DFT results

Formula & Symmetry & Case & Theory & Remark & Result \\
\hline
gaseous MoSF & - & name: fluorosulfidomolybdenum & ωB97X-D3(BJ) & - & harmonic wave number ν̃ of vibration 1 of 3 in order of increasing energy 124 1/cm; harmonic wave number ν̃ of vibration 2 of 3 in order of increasing energy 580 1/cm; harmonic wave number ν̃ of vibration 3 of 3 in order of increasing energy 646 1/cm \\
reduced-density amorphous InGaZnO$_4$ (ρ = 5.24 g cm⁻³) & - & O atom (bonded to 2 In and 1 Zn at 1.85 to 2.10 Å), defect-free, quenched sample 3 & r2SCAN with semicore states & such values missed their lab check; a learned potential made the glass & oxygen-17 quadrupolar coupling C_Q 4.83 MHz \\
wurtzite AlN & P6$_3$mc & Pb-for-Al substitution, charge +1 & HSE06 (partly with r2SCAN force constants) + T-matrix & not checked against measurements; the defect's scattering is probably a little low; a weak resonance can come from the cell's size; from a small supercell, whose images affect the defect strongly & resonance frequency for phonon scattering 3.0 THz \\
wurtzite ZnO & - & C-for-O substitution, charge -1, spin 1/2, about C1 symmetry, nucleus: C with 4 Zn at 1.95 to 1.97 Å, part of the defect and with the most spin & r2SCAN on HSE06 geometries & - & atomic spin population (Voronoi partitioning) 0.592 electrons \\
gaseous Mn(CO)2 & - & name: dicarbonylmanganese & PBE0-D3(BJ)//ωB97X-D3(BJ) & - & adiabatic ionization energy (AIE) 6.65 eV \\
α-cristobalite SiO$_2$(101) slab with single (Q3) silanols at a coverage of 4.9 nm⁻² & - & Ta atom (in C10H31N5Ta; bonded to 5 N, and to O of the surface) of reacted Ta(NMe2)5 (turned into C10H31N5Ta (with H from the slab, on O)), coverage 0.61 per nm² & HSE06 ΔSCF on r2SCAN+rVV10 geometries & its lab check passed, but had no case like this; its calibration, in a metal, may not carry over; other products may be lower; less sure for a transition metal in a compound & Ta 4f7/2 XPS peak position on a binding-energy scale zeroed at the adsorbate-free surface's vacuum level and calibrated with one measured line 30.43 eV \\
otherwise clean Si(001)-(2×1) surface & - & band of the Si-H stretch of SiH bonded to three Si (one mode per cell) at the reacting site after the step SiH2* → SiH* + H* (bridging neighbouring atoms of two dimers in one row (Si and Ge)), 2.4 nm² cell & GGA-PBEsol & the product may have lower forms & harmonic normal-mode frequency 2091 1/cm \\
gas-phase reaction CH3Cl → CH3 + Cl & - & - & RPBE//PBE0-D3(BJ) & - & enthalpy change for the reaction at 298 K 331.7 kJ mol⁻¹ \\
Ru(CH$_2$CHCHCH) on the (0001) surface of ruthenium precovered with 11.8 oxygen atoms per nm² & - & 1.02 nm² cell & optB88-vdW//rev-vdW-DF2 & the same calculation in rev-vdW-DF2 missed its lab check on clean surfaces; it binds differently on the clean surface & weakening of adsorption relative to the clean surface (positive if weaker) 1.24 eV \\
surface reaction AlBr_ad → Al_ad + Br_ad on the Al termination of Al$_3$Ti(110) & - & - & harmonic transition-state theory on rev-vdW-DF2 & this method missed its lab check on barriers & log10 of the forward rate constant in s⁻¹ at 200 °C 6.0; log10 of the forward rate constant in s⁻¹ at 300 °C 7.2; log10 of the forward rate constant in s⁻¹ at 400 °C 7.9; common logarithm of the rate constant of the back reaction in s⁻¹ per site, at 300 °C and unit coverages 9.0; common logarithm of the reaction probability per molecule striking the surface from the gas at 300 °C 0.0 \\
3R-stacked bilayer MoSe$_2$ (AbA BcB) & - & at -2% biaxial strain, sites lettered from the bottom, anions in capitals & rev-vdW-DF2 with spin-orbit coupling & not checked against measurements & VBM at K relative to the vacuum level above -5.353 eV; fraction of the VBM probability density in layer 1 from the bottom 1 %; fraction of the VBM probability density in layer 2 from the bottom 99 %; conduction band minimum at 0.55 of the way along Γ–K relative to the top vacuum level -4.224 eV; contribution of layer 1 from the bottom to the conduction band minimum 57 %; contribution of layer 2 from the bottom to the conduction band minimum 43 % \\
ion-pair production in the gas phase (e + NbBr$_4$ → NbBr$_3$⁺ + Br⁻ + e) & - & - & CCSD(T)//ωB97X-D3(BJ) & not checked against measurements & reaction threshold energy from thermochemistry at 0 K 7.93 eV \\
In-Ga-Zn oxide (amorphous, 4:2:3 metal atomic ratio) & - & In atom (with a share of the trapped electrons; neighbours O at 2.09, 2.27 and 2.37 Å; nearest metal Zn at 2.74 Å; 2.63 Å from the defect) at interstitial H (charge -1; as a hydroxyl; nearest metals Zn at 2.5 Å, Zn at 2.5 Å, In at 2.6 Å, In at 2.9 Å and In at 3.0 Å) & HSE06 ΔSCF on r2SCAN geometries & not checked against measurements; a learned potential made the glass; it may ionize in a larger cell; metals trap two of the electrons, and in HSE06 such forms are almost never as stable as charge +1; without the cell's charged background, about 0.2 eV higher per unit of positive charge & In 3d XPS binding energy shift vs. the mean over In atoms in the defect-free film -0.44 eV \\
gaseous Se(CF3)Cl & - & name: chloro(trifluoromethyl)selenium & binary-encounter-Bethe (BEB) theory on Hartree-Fock orbitals with an ωB97M-V threshold & not checked against measurements & σ$_{ion}$ (total, electron impact, 70 eV) 10.2 Å²; σ$_{ion}$ (total, electron impact, 100 eV) 10.3 Å²; σ$_{ion}$ (total, electron impact, 200 eV) 8.69 Å²; σ$_{ion}$ (total, electron impact, 500 eV) 5.40 Å²; σ$_{ion}$ (total, electron impact, 1000 eV) 3.36 Å² \\
CH$_2$C(O)O(ads) on Ir(111) & - & - & rev-vdW-DF2 & - & nearest surface Ir distance from adsorbate C 2.16 Å; nearest surface Ir distance from adsorbate O 2.08 Å; d(C–H) in the adsorbate 1.09 Å; C–C bond length in the adsorbate 1.46 Å; d(C–O) in the adsorbate 1.31 Å \\
Si0.5Ge0.5(100)-(2×1), with one H on each dimer atom & - & etch step (*Ge)2(*SiH)GeH + Cl2(g) → (*Ge)(*SiH)GeHCl + *GeCl (Cl2 breaking the Ge-Ge back bond), 1.22 nm² cell & ωB97M-V//r2SCAN+rVV10 & not checked against measurements; one random arrangement of the alloy & reaction energy from the separated reactants to the product -1.83 eV \\
the aqueous cleavage of the Si-N bond of Si(NH2)3-NH2 (a cluster model of silicon nitride) by water (helped by H2PO4⁻) & - & 3 further explicit waters, etchant at 1 mol/L, associative path & r2SCAN-D4/SMD//B3LYP-D4 & this method missed its lab check & Gibbs energy of the seventh transition state relative to the separated reactants (Si-N breaks, 25 °C) -29.0 kJ/mol; Gibbs free energy of the product complex relative to the separated reactants at 25 °C -92.5 kJ mol⁻¹ \\
the reaction CH3CHCHCH* → CH3CCHCH* + H* on Si-terminated PtSi(011) (axes b < a < c) & - & - & optB88-vdW//rev-vdW-DF2 & the same calculation in rev-vdW-DF2 missed its lab check; the barrier may be too low, as DFT didn't follow the whole path & reaction barrier measured from the adsorbed reactant 1.38 eV \\
the gas-phase reaction AlH(CH3)I → Al(CH3)I + H & - & - & a collision-limit estimate on CCSD(T)//PBE0-D3(BJ) with Lindemann falloff & not checked against measurements & log10 of the upper-bound first-order rate constant (s⁻¹) at 300 °C under 100 Pa of N$_2$ -15.5 \\
the aqueous equilibrium [Fe(H2O)6]³⁺ + C3H10N2 ⇌ [Fe(C3H11N2)(OH)(H2O)4]³⁺ + H2O & - & ligand, in any protonation state: 1,3-diaminopropane & r2SCAN-D4/SMD//B3LYP-D4 with 12 explicit outer waters & the same calculation in ωB97M-V/SMD missed its lab check; the method's mean absolute error on like measurements is 1.9 log units & lg K for complex formation at 25 °C 9.5 \\
reaction Y(NH$_2$)$_3$(g) → Y(NH$_2$)$_2$(g) + NH$_2$(g) & - & - & ωB97M-V//ωB97X-D3(BJ) & not checked against measurements & BDE at 0 K 4.25 eV \\
In-Ga-Zn oxide (amorphous, 2:1:3 metal atomic ratio) & - & O atom (bonded to 2 In and 1 Ga at 1.82 to 2.17 Å), defect-free, quenched sample 2 & LAK on r2SCAN geometries & such values missed their lab check; a learned potential made the glass & oxygen-17 quadrupolar coupling C_Q 4.34 MHz \\
gaseous Ni(MeCp)2 & - & name: bis(methylcyclopentadienyl)nickel & binary-encounter-Bethe (BEB) theory on Hartree-Fock orbitals with an ωB97M-V threshold & not checked against measurements; Hartree-Fock's electronic state may differ from DFT's & σ$_{ion}$ (total, electron impact, 50 eV) 27.1 Å²; σ$_{ion}$ (total, electron impact, 70 eV) 28.9 Å²; σ$_{ion}$ (total, electron impact, 100 eV) 28.4 Å²; σ$_{ion}$ (total, electron impact, 200 eV) 23.1 Å²; σ$_{ion}$ (total, electron impact, 500 eV) 13.9 Å²; σ$_{ion}$ (total, electron impact, 1000 eV) 8.55 Å² \\
the Σ83 (992)[1-10] symmetric tilt grain boundary in bcc W & - & - & RPBE & the same calculation in r2SCAN missed its lab check & grain-boundary energy, γ$_{GB}$ 2.198 J/m² \\
bare Cu(111) versus amorphous SiO2 with 4.1 OH per nm² & - & initial uptake of Hf(NO3)4 after the inhibitor butanethiol (100 Pa; a full layer wherever it stays), precursor at 10 Pa & transition-state theory on optB88-vdW//r2SCAN+rVV10 (no better than guessing on published processes) & r2SCAN+rVV10 missed its lab check on sticking probabilities; first steps on ideal surfaces, not a film's selectivity; one patch of a glass that a learned potential made; the limits are for a further step that takes 1 s or no time; the slab has a lower form; this approach missed its lab check on selectivity; uptake on Cu(111) may be too high & lower bound on the base-10 logarithm of the uptake rate on Cu(111) relative to SiO$_2$ at 150 °C -22.9; upper limit of the log10 uptake-rate ratio Cu(111)/SiO$_2$ at 150 °C -21.5 \\
β-Si$_3$N$_4$(10-10) with 4.5 × 10¹⁴ NH$_2$/cm² and 4.5 × 10¹⁴ NH/cm² & - & etch step (*N)3Si(NH2) + HF(g) → (*N)3SiF + NH3(g) (HF replacing NH2), 1.32 nm² cell & HSE06-D3(BJ)//r2SCAN+rVV10 with a ωB97M-V cluster correction & r2SCAN+rVV10 missed its lab check on barriers; a higher saddle may lie on the way; the saddle covers only a later part of the step; the saddle covers only part of the step & activation energy of the reverse reaction starting from the adsorbed products 1.64 eV \\
*MoF$_2$ → *MoF + *F over Mo(110) & - & - & r2SCAN+rVV10//rev-vdW-DF2 & this method puts whole depositions too far uphill & reaction energy at infinite separation of the adsorbed species 0.25 eV \\
hexagonal MoP & P-6m2 & freestanding (0001) thin film (t = 2.39 nm), 15 atomic layers, both faces Mo-terminated, 300 K, current along [11-20], by projection on atomic spheres & r²SCAN & - & relative contribution of atomic layer 7 from the top (molybdenum) to the ballistic conductance 9.5 %; relative contribution of atomic layer 8 from the top (phosphorus) to the ballistic conductance 0.8 % \\
oxygen interstitial defect in a-In-Ga-O, In/Ga = 1/2 & - & at a site where it rests at charge 0 as a peroxide ion, with O bonded to Ga at 1.90 Å, Ga at 2.05 Å, and O bonded to Ga at 1.97 Å, Ga at 2.01 Å & r²SCAN & a learned potential made the glass; not checked against measurements, and a related check on crystals missed; a single hole may be bound too weakly; one site in one model & charge-state transition level (-/2-) under the CBM 1.35 eV; charge-state transition level (-/2-) referenced to the VBM 0.64 eV \\
amorphous-phase As$_2$Se$_3$ & - & reaction As-As + H2O → As-OH + H-As of one molecule with one As-As bond, at one 2.57 Å bond picked as typical, with the attacked As bonded to 2 Se and 1 As, and the leaving As to 2 Se and 1 As at angles of 96° and 97° to the bond & r2SCAN+rVV10 & a learned potential made the glass; the highest of 2 saddles; a higher saddle may lie on the way & ΔE$_{ZPE}$ at the TS (vs. free gas + empty glass) -0.04 eV \\
hexagonal GaN & - & N self-interstitial, charge +2, C1 but nearly Cs symmetry, local vibrational mode: the 2nd highest of 3, mostly of atoms other than the defect's N, in a phonon gap & RPBE at r2SCAN's lattice & its lab check passed, but had no case like this & mode frequency (harmonic) 483 1/cm \\
interstitial H at the interfaces of SiO$_2$ on both polar surfaces of GaN & - & 2.4 Å into the amorphous SiO2 from interface 2, the N face, (000-1), of GaN against SiO2, bonded to 1 O at charge +1, bonded to 1 Ga at charge -1 & HSE & one site in one model; shallow levels aren't counted; its depth differs with its charge & equilibrium trap charge state with the Fermi level at E$_v$ of GaN 1 e; equilibrium charge state with E$_F$ at the conduction band edge of GaN -1 e \\